- P–P pair (neutral atoms, isolated), lowest-lying state found, unrestricted orbitals: scalar-relativistic r2SCAN 2M_S at R = 0.125 Å 0.00, 2M_S at R = 0.15 Å 0.00, 2M_S at R = 0.2 Å 0.00, 2M_S at R = 0.25 Å 0.00, 2M_S at R = 0.3 Å 2, 2M_S at R = 0.35 Å 2
- gaseous Sn(acac)2, acac: acetylacetonato: PBE0-D3(BJ) closest Sn-O separation between the central atom and its ligands 2.145 angstrom, r_max(Sn–O), central atom to ligand 2.272 angstrom, IAO net atomic charge on the central tin atom 0.99 e, Q_Bader of the central Sn 1.46 e
- amorphous HfO2 with 6.7 OH/nm², reaction O-H* + HfCp2Me2 → O-Hf(C5H5)2Me* + CH4 (HfCp2Me2 = bis(cyclopentadienyl)dimethylhafnium) at a full inhibitor layer of aniline (bound by aniline + OH* → C6H6N* + H2O; 4.2 per nm²), slab cell with a surface area of 1.19 nm²: r2SCAN+rVV10 (remark: not checked against measurements; from a constrained structure, not a true saddle; one patch of a glass that a learned potential made) apparent barrier (transition state vs. separated reactants) 5.23 eV, ETS − EIS, with the adsorbed state as initial state (IS) 5.90 eV, transition-state energy difference between the inhibited and uninhibited surfaces (inhibited − uninhibited, each at its best site) 5.67 eV
- amorphous SiO2 with 4.1 OH/nm², band of the rock of CH3 bonded to N (mixed with the antisymmetric Si-O stretch of O bonded to two Si; the 3rd highest in wavenumber of 6 such; 6 modes per cell) at the reacting site after the step O-H* + SiMe2(NMe2)2 → O-SiMe(NMe2)2* + CH4, A_cell = 1.5 nm²: r2SCAN+rVV10 (remark: such values missed their lab check in r2SCAN+rVV10; one small patch, and a learned potential made the glass; the product may have lower forms) lowest harmonic normal-mode frequency within the band 1093 cm^-1, highest harmonic frequency in the band 1178 cm^-1
- low-density amorphous structure of InGaZnO4 at 4.75 grams per cubic centimetre, O atom (bonded to 3 In; 3.42 Å from the defect) at an O vacancy holding two H (charge +2; as one H on metal and a hydroxyl; the missing O was bonded to 2 In and 1 Zn; nearest metals In at 2.0 Å, Zn at 2.5 Å, Zn at 2.8 Å, Zn at 3.7 Å and Ga at 4.0 Å): r²SCAN (remark: not checked against measurements; a learned potential made the glass; includes a lasting rearrangement of the glass; without the cell's charged background, about 0.2 eV higher per unit of positive charge; with the core hole its sign may differ) initial-state chemical shift of the O 1s binding energy from its mean in the defect-free film -0.09 eV, initial-state contribution to the O 1s binding energy shift, referenced to the same atom with no defect present -0.32 eV
- β-Si3N4, point defect H_{i}, energetically preferred configuration in each charge state: DD-r2SCAN (remark: not checked against measurements) ΔV_rel (q = +1, EF = EV) 2.0 Å3, charge-state +1 relaxation volume, Fermi level pinned to the conduction band edge 4.2 Å3, change in formation energy per unit tensile biaxial strain in the (001) plane for charge state +1 with the Fermi level at the valence band maximum -76 meV/%, formation energy change per unit tensile strain under [100] uniaxial stress, q = +1, EF at the valence band maximum -22 meV/%
- vacancy-compensated Cd-doped HfO2 (monoclinic, P21/c) with 9.38% Cd on cation sites and 4.69% vacancies on O sites, fully relaxed, single Hf29Cd3O61 SQS: GGA-PBEsol (remark: not checked against measurements) energy relative to the polar o-phase (Pca2_1) -32.8 meV per formula unit
- Re on Ti's site in free-standing monolayer TiS3: HSE (remark: depends on the cell's size; a hybrid suits the metal reservoir poorly; not checked against measurements) formation energy when neutral (from hcp Re and hcp Ti) 4.13 eV
- BN in F-43m, point defect Ta_{B}: r²SCAN net atomic charge of Ta from Bader analysis, defect charge state +2 2.54 e, net atomic charge of Ta from Bader analysis, defect charge state +1 2.17 e, net atomic charge of Ta from Bader analysis, defect charge state 0 1.75 e
- CoSi2(111) without adsorbates, its outer trilayer consisting of one Co plane between two Si planes, O atom (in CO; bonded to C) of reacted COS (split into CO (on Co) and S (on Co and Si)), 0.91 nm⁻² coverage: r2SCAN ΔSCF on r2SCAN+rVV10 geometries (remark: its lab check passed, but had no case like this; other products may be lower) O 1s BE (vs. EF, one-point calibration to experiment) 531.96 eV
- free pair of neutral gallium and tungsten atoms, lowest state found, classical two-body scattering using the repulsive portion of V(R), COM collision energy: scalar-relativistic ωB97M-V (remark: not checked against measurements) diffusion cross section at 100 eV 4.50 Å², diffusion cross section at 300 eV 2.88 Å², diffusion cross section at 1000 eV 1.64 Å², diffusion cross section at 3000 eV 0.925 Å²
- gas-phase reaction PH3 + H2O → PH2(OH) + H2: transition-state theory on ωB97M(2)//PBE0-D3(BJ) (remark: not checked against measurements; the barrier from the reactants' complex may be much higher) decadic logarithm of the rate per molecule (s⁻¹) at T = 200 °C with 100 Pa of the co-reactant -27.9, decadic logarithm of the rate per molecule (s⁻¹) at T = 300 °C with 100 Pa of the co-reactant -22.5, decadic logarithm of the rate per molecule (s⁻¹) at T = 400 °C with 100 Pa of the co-reactant -18.6
- appearance of S⁺ from gaseous WO2S under electron impact (co-products: WO2 + 2 e⁻): r2SCAN-D4//ωB97X-D3(BJ) (remark: not checked against measurements) Eth (thermochemical, 0 K) 15.01 eV
- bilayer of α-In2Se3 (fourfold side down) midway between AbBcA BaAcB and AbBcA CbBaC stacking, stacking sequence read from the bottom up, capital letters denote anions: rev-vdW-DF2 in Quantum ESPRESSO on VASP's geometries (remark: not checked against measurements; rough, as the gap is nearly or fully closed; a layer's own planes slip at some shifts, so it may keep its form only by symmetry; sensitive to the choice of valence shells) energy relative to AbBcA BaAcB stacking 18.95 meV per unit cell
- Rh(CH2CHCH2)(CH2CCH2) adsorbed on Si-terminated MnP-type RhSi(011) (axes b < a < c): optB88-vdW//rev-vdW-DF2 (remark: the same calculation in rev-vdW-DF2 missed its lab check) E_f [reference phases: Rh(s), CH4(g), H2(g)] 4.95 eV
- bare Ag(111) surface, ordered monolayer of the carboxylic acid C5H10O2 (R-COOH → RCOO* + ½ H2, R = butyl), Γ = 3.97 molecules nm⁻², 2/cell: rev-vdW-DF2 (remark: this kind of calculation missed its lab check) film thickness from the topmost atom of the uncoated substrate to the topmost atom of the monolayer, ignoring hydrogen 6.0 angstrom
- clean Mo(110) surface, C atom (bonded to H and 2 C; one of 2 alike) of intact adsorbed RuCp2, 0.89 nm⁻² coverage: RPBE ΔSCF on r2SCAN+rVV10 geometries (remark: not checked against measurements; partly dissociated, with a bond stretched by over 18%) C 1s core-level shift (CLS) referenced to C with one H, 2 C and one Ru as neighbors in the free ruthenocene molecule, with the adsorbate-free substrate's work function added -1.68 eV
- bare W(110), reaction HfCl4 → HfCl3* + Cl* at a full inhibitor layer of p-toluidine (bound by toluidine → C7H8N* + ½ H2; 2.0 per nm²), 1.48 nm² cell, gas at 10 Pa: transition-state theory on r2SCAN+rVV10 (remark: not checked against measurements; an unconfirmed saddle; with estimated vibrations) Ea(from adsorbed state, 250 °C) in the Arrhenius rate law 1.20 eV, log10 of the pre-exponential factor for the reaction from the adsorbed state in s⁻¹ at 250 °C 13.1, decadic logarithm of the rate coefficient in s⁻¹ for reaction out of the adsorbed state at 250 °C 1.6, common logarithm of the rate coefficient for the reverse process (per second) at 250 °C 7.1, log10(forward TOF / s⁻¹) at 250 °C, without the back reaction 0.2
- beta-MoSi2, point defect Sb_{Si}, under the most favourable growth conditions for the dopant, Δμ_Sb = 0 eV and Δμ_Si = -0.49 eV relative to the elemental phases: r2SCAN with HSE06 band edges (remark: an unsure finite-size correction; not checked against measurements) formation energy (charge +1, Fermi level at VBM) 2.22 eV, formation energy with the Fermi level at midgap 2.49 eV
- amorphous indium gallium zinc oxide with an atomic ratio of In:Ga:Zn = 1:3:2, In atom (bonded to 5 O; 2.68 Å from the defect) at interstitial H (charge +1; as a hydroxyl; nearest metals Ga at 2.3 Å, Zn at 2.7 Å, In at 2.7 Å, Ga at 2.9 Å and In at 2.9 Å): HSE06 on r2SCAN geometries (remark: such values missed their lab check, which had only other elements; a learned potential made the glass) ¹¹⁵In nuclear quadrupole coupling constant (C_Q) 315 MHz
- gas-phase dissociative ionization e⁻ + MoCl4(OiPr) → MoCl3(OiPr) + Cl⁺ + 2 e⁻: r2SCAN-D4//ωB97X-D3(BJ) (remark: not checked against measurements) Eth (thermochemical, 0 K) 15.66 eV
- Ru(0001), with a full layer of H in fcc hollows, surface Ru atom (bonded to 3 H and 9 Ru, and to N of the adsorbate; 0.1 Å above the adsorbate-free surface's top heavy atom) beside intact adsorbed N2H4, coverage 0.99 per nm²: r2SCAN ΔSCF on r2SCAN+rVV10 geometries Ru 3d5/2 BE (vs. EF, one-point calibration to experiment) 279.98 eV, Ru 3d5/2 core-level shift with respect to the substrate line -0.02 eV, Ru 3d5/2 BE shift from the substrate line (initial-state part only) 0.05 eV, Ru 3d5/2 XPS shift due to final-state effects, measured from the substrate's own peak -0.07 eV
- vacancy-compensated Lu-doped ZrO2 (monoclinic, P21/c) with 6.25% Lu on cation sites and 1.56% vacancies on O sites, coherent with the (111) plane of the polar phase at +2% biaxial strain, in its own most stable orientation, one SQS supercell (Zr30Lu2O63): DFT-LDA (remark: not checked against measurements) pseudocubic short-axis length 4.938 angstrom, intermediate-length cell edge in the pseudocubic setting 5.084 angstrom, largest of the three pseudocubic cell lengths 5.303 angstrom
- hydrolysis of the B–F bond in [B(OH)3–F]⁻ by H2O in aqueous solution, 3 further explicit waters, in pure water, dissociative path: PBE0-D3(BJ)/SMD//B3LYP-D4 (remark: this method missed its lab check) complexation free energy at 25 °C (reactant complex minus separated reactants) 4.9 kJ/mol, Gibbs energy of the first transition state relative to the separated reactants (B-F breaks, 25 °C) 34.8 kJ/mol, ΔG(intermediate) vs. separated reactants (bond broken, site left vacant, 25 °C) -3.4 kJ/mol, free energy of the second transition state (formation of the B–O bond) relative to the isolated reactants at 25 °C 37.4 kJ/mol, G(product complex) − G(separated reactants) at 25 °C 29.9 kJ/mol